GW (G0W0 from PBE) run on Mg2AsI (R3m), P = 2 GPa finished: computed direct band gap = 1.753 eV